Simulation summary

platinum in Im-3m was studied in AM05, where its DOS within ~0.2 eV of EF equals 0.958 states/eV per atom, its ⟨vF⟩ equals 6.803 10⁵ m/s and its energy relative to fcc equals 123.7 meV atom⁻¹.